r2SCAN+rVV10 run on hydroxylated α-Al₂O₃(0001) surface with 15.3 bridging OH groups per nm², band of the bend of OH bonded to two Al and Zn (the 3rd highest in wavenumber of 3 such; 2 modes per cell) at the reacting site after the step O-SiMe3* + ZnEt2 → O-ZnEt* + SiMe3Et (earlier: SiMe3(NMe2) binds at O-H and loses NMe2 as HNMe2), cell covering 1.4 square nanometres (remark: such values missed their lab check in r2SCAN+rVV10; the product may have lower forms) finished: lowest harmonic frequency in the band = 874 1/cm, upper end of the band's harmonic frequency range = 884 1/cm, ω_harm for an E-field along the surface normal = 874 1/cm, IR frequency in the harmonic approximation, with the E-field along the surface = 884 1/cm
DFT-PBEsol run on a 3-atom Mo cluster on bare InP(110), lowest form found, including any reaction with the surface (remark: the same calculation in r2SCAN+rVV10 missed its lab check; an atom lies within the surface; the lowest form lies wholly beneath the top layer; it reacts with the surface, and a lower structure may well be missing) finished: island binding energy per atom with respect to well-separated adatoms (> 0 if bound) = 0.84 eV, energy per atom above the bulk-metal reference = 1.16 eV
DFT-HSE06 run on YAG (YAG) (space group No. 230), Cr(Al) defect, 16a site, CN = 6 (O), d_avg = 1.92 Å (remark: less sure for a partly filled d or f shell; a charge may not be stable; the host's gap may be too narrow; this method missed its lab check) finished: (2+/1+) charge transition level above the VBM = 0.20 eV, (2+/1+) charge transition level below the CBM = 6.09 eV
harmonic transition-state theory on optB88-vdW//rev-vdW-DF2 run on SiH₃Cl* → SiH₂Cl* + H* on Ni/Si-terminated NiSi(111) with 1.3 iPr-amd per nm², 1.54 nm² cell, iPr-amd: N,N'-diisopropylacetamidinate (remark: the same calculation in rev-vdW-DF2 missed its lab check on clean surfaces' barriers; getting through the layer probably has a higher barrier; no saddle, as the path falls straight to the products) finished: log10 of the site-normalized backward rate constant in s⁻¹ at unit coverages, 300 °C = 1.3, log10 of the reactive uptake coefficient at 300 °C, excluding site blocking by the layer = -1.6
ωB97M-V/SMD//B3LYP-D4 run on Si(NHSiH₃)(OH)₂-NHSiH₃ cluster (model of silicon nitride) at the second transition state of aqueous Si-N cleavage by OH⁻ with N(CH₃)₄⁺, 3 further explicit waters, etchant at 1 mol/L, its parts already together, associative path; at this point: H transfer finished: Wiberg bond order between the central Si and the leaving N = 0.48, IAO charge on the central Si atom = 1.78 e, q_IAO(leaving N) = -1.03 e
r2SCAN + Kubo-Greenwood on PBEsol geometries run on ScAl (space group No. 221), disorder due to antisite defects, LRO parameter S = 0.75 (S = 1 ordered, S = 0 random), ferromagnetic starting moments, static lattice, direction-averaged, two-current model with spin channels in parallel (remark: not checked against measurements; spin mixing could raise it; this functional tends to overestimate metals' moments; relaxed without spin) finished: residual electrical resistivity = 157 uOhm cm
PBEsol ΔSCF on r2SCAN+rVV10 geometries run on bare monoclinic HfO2(-111), surface Hf atom (bonded to 6 O, and to N of the adsorbate; 0.8 Å below the adsorbate-free surface's top heavy atom; one of 2 alike) beside intact adsorbed SiH2(NHtBu)2, coverage 0.76 per nm² (remark: its lab check passed, but had no case like this; at best metastable, as a reacted form is lower; less sure for a transition metal in a compound) finished: hafnium 4f7/2 core-electron binding energy shift (ΔCEBE) from the same level in the substrate = -0.04 eV
ωB97M-V/SMD//B3LYP-D4 with no outer waters run on aqueous [Ge(C₆H₄NO₂)(OH)₅]²⁻ ion, octahedral, singlet, ligand bound by 1 carboxyl O; ligand, in any protonation state: picolinate finished: intrinsic atomic orbital (IAO) charge of the Ge atom = 1.65 e, intrinsic atomic orbital charge on the picolinate ligand = -0.75 e, mean IAO charge of the hydroxo ligands = -0.58 e, net atomic charge of the most positive H from IAO population analysis = 0.380 e
DFT-r2SCAN run on hexagonal lanthana, Si(La) defect, total spin moment of 1 μB in the 0 charge state and 0 μB in the -1 charge state, with a metastable structure in the -1 charge state (remark: one charge is never the lowest (negative U); depends on the cell's size; this method missed its lab check) finished: (0/1−) charge transition level above the VBM = 4.11 eV, (0/1−) charge transition level below the CBM = 0.11 eV
DD-PBE0 on HSE06 geometries run on wurtzite GaN (space group P63mc), Mn on Ga's site next to a vacancy of Ga, charge -3, spin 2, about Cs symmetry, nucleus: Ga with 4 N at 1.85 to 1.99 Å, 3.11 Å from the atom with the most spin, mean of 2 alike (remark: may be spin-contaminated; the isotropic part lacks core polarization) finished: isotropic hf interaction constant a of ⁶⁹Ga = 11.6 MHz, anisotropic part (A∥ − a_iso)/2 of the ⁶⁹Ga hyperfine interaction = 0.80 MHz
harmonic transition-state theory on optB88-vdW//rev-vdW-DF2 run on (CH₃)₃CNH₂(ads) → CH₃C(CH₂)(CH₃)NH₂(ads) + H(ads) on Me-amd-precovered (2.5 nm⁻²) Rh(111), 1.57 nm² cell, Me-amd: N,N'-dimethylacetamidinate (remark: the same calculation in rev-vdW-DF2 missed its lab check on clean surfaces' barriers; may be too fast, as any rise to the separated fragments isn't counted) finished: 200 °C forward rate constant, log10(k/s⁻¹) = 5.0, 300 °C forward rate constant, log10(k/s⁻¹) = 6.3, 400 °C forward rate constant, log10(k/s⁻¹) = 7.2
ωB97X-D3(BJ) run on transition state for the gas-phase ligand-exchange reaction TaH₃(CH₃O)₂ + SiH₄ → TaH₄(CH₃O) + SiH₃OCH₃, reaction path with spin multiplicity 1 finished: interatomic distance R(Ta-O) of the cleaving bond = 2.05 Å, Mayer bond order of the breaking Ta–O bond = 0.60, interatomic distance R(Si-H) of the cleaving bond = 1.65 Å, Mayer bond order of the breaking Si–H bond = 0.55, Ta-H distance (forming bond) = 1.93 Å, MBO of the forming Ta–H bond = 0.36
LC-ωPBE-D3(BJ)/SMD//B3LYP-D4 with no outer waters run on reaction of [Ge(H₂O)₄]²⁺ with HPO₄²⁻ in water to give [Ge(H₂PO₄)(OH)(H₂O)] and 2 H₂O, ligand, in any protonation state: phosphate (remark: the same calculation in ωB97M-V/SMD missed its lab check; the method's mean absolute error on like measurements is 10.4 log units) finished: lg K for complex formation at 25 °C = 32.2
RPBE//rev-vdW-DF2 run on reaction Rh(Cp)* → Rh(cyclo[CCHCHCHCH])* + H* on Al/Rh-terminated RhAl(110) precovered with 2.0 Al(CH3) per nm², 1.01 nm² of surface per periodic cell finished: barrier height from the adsorbed reactant to the transition state = 1.33 eV, transition-state energy relative to that on the clean surface, both referenced to the gas phase = -0.96 eV
DFT-HSE06 run on monoclinic gallium(III) oxide, C(O)–Zn(Ga) center, most stable configuration of each charge state (remark: the supercell may bias an open shell's anisotropy; not checked against measurements) finished: lowest eigenvalue of the elastic dipole tensor in charge state 0 (positive for lattice expansion) = 1.5 eV, intermediate eigenvalue of the elastic dipole tensor in charge state 0 (positive for lattice expansion) = 7.6 eV, highest principal component of the elastic dipole tensor, P_max (charge state 0, positive for expansion of the host) = 15.1 eV
DFT-r2SCAN run on non-crystalline Ga-Zn oxide of metal composition Ga:Zn = 5:1, Ga atom (bonded to 5 O; 3.83 Å from the defect) at an O vacancy holding two H (charge 0; as two H on metals; the missing O was bonded to 3 Ga; nearest metals Ga at 1.8 Å, Ga at 2.1 Å, Ga at 2.2 Å, Ga at 3.1 Å and Zn at 3.4 Å) (remark: not checked against measurements; a learned potential made the glass; with the core hole its sign may differ) finished: Ga 1s binding energy shift in the initial-state approximation, relative to the Ga mean in the pristine film = -0.11 eV, ΔE_B(Ga 1s, initial state) with respect to the same site in the defect-free cell = 0.02 eV
r2SCAN-D4//ωB97X-D3(BJ) run on gas-phase reaction Ru(cyclo[CHCHCHCHN])(EtCp) + Si(NH2)4 → Ru(cyclo[CHCHCHCHN])(NHSi(NH2)3) + EtCpH, second reactant: a molecular model of an amino group; surface modeled: silicon nitride; EtCpH: 1-ethylcyclopentadiene (remark: not checked against measurements; the new group bends back onto the metal, which a surface may not allow) finished: ΔH of reaction at 298 K = 187.8 kJ mol⁻¹
rev-vdW-DF2 on r2SCAN+rVV10 geometries run on Si₂₇C₁₈O₄₅H₅₄ model of porous organosilicate glass (SiCOH) with two methyls for every three silicon atoms, reaction Si-O + H2S → Si-SH + H-O of one molecule with one Si-O bond, at the bond giving the lowest saddle point located (remark: barely checked against measurements; the glass is a bond-switching model; probably about 0.2 eV too low, to judge by coupled cluster on molecules) finished: reaction barrier measured from the molecule's most stable state beside the bond = 1.71 eV
optB88-vdW//rev-vdW-DF2 run on HfNI₃* → HfNI₂* + I* on Hf/N-terminated HfN(100) (remark: this method puts whole depositions too far uphill) finished: reaction energy at infinite separation of the adsorbed species = 0.19 eV
RPBE//rev-vdW-DF2 run on Co(CO)₃(ads) → Co(CO)₂(ads) + CO(ads) on CoSi₂(111) (Si termination, Co precoverage 2.7 nm⁻²), 1.12 nm² of surface per periodic cell (remark: the program warned about an electronic state) finished: activation energy of the reverse reaction from the separately adsorbed products = 0.41 eV
DFT-r2SCAN run on non-crystalline In-Ga oxide of metal composition In:Ga = 1:2, O atom (bonded to 3 Ga; 3.15 Å from the defect) at an O vacancy holding two H (charge +2; as one H on metal and a hydroxyl; the missing O was bonded to 3 Ga; nearest metals Ga at 2.0 Å, Ga at 2.1 Å, Ga at 2.3 Å, Ga at 2.8 Å and Ga at 3.1 Å) (remark: not checked against measurements; a learned potential made the glass; without the cell's charged background, about 0.2 eV higher per unit of positive charge; with the core hole its sign may differ) finished: O 1s binding energy shift in the initial-state approximation, relative to the O mean in the pristine film = 0.10 eV, ΔE_B(O 1s, initial state) with respect to the same site in the defect-free cell = 0.36 eV
HSE06 on r2SCAN geometries run on In-Ga-Zn oxide (amorphous, 1:3:2 metal atomic ratio), O atom (bonded to 2 Ga and 1 Zn; 2.88 Å from the defect) at interstitial H (charge -1; as a hydroxyl; nearest metals Ga at 2.3 Å, Zn at 2.5 Å, Zn at 3.0 Å, In at 3.2 Å and Zn at 3.4 Å) (remark: such values missed their lab check; a learned potential made the glass; metals trap two of the electrons, and in HSE06 such forms are almost never as stable as charge +1) finished: ¹⁷O NMR quadrupolar coupling parameter C_Q = 5.15 MHz
rev-vdW-DF2 run on CH₃CH₂CH₂* → CH₃CH₂CH* + H* step on Al-terminated D0₂₃-ZrAl₃(110) (remark: not checked against measurements) finished: reaction energy at infinite separation of the adsorbed species = -0.14 eV
optB86b-vdW on r2SCAN geometries run on Nb4N3 (space group I4/mmm), La on Nb's site, the lowest of the inequivalent sites, rich limits set by the pure elements or spontaneous vacancies, ignoring other compounds (remark: not checked against measurements) finished: defect formation energy of dissolved La, Nb-rich chemical potentials, bulk La reference = 1.67 eV, defect formation energy of dissolved La, N-rich chemical potentials, bulk La reference = -0.34 eV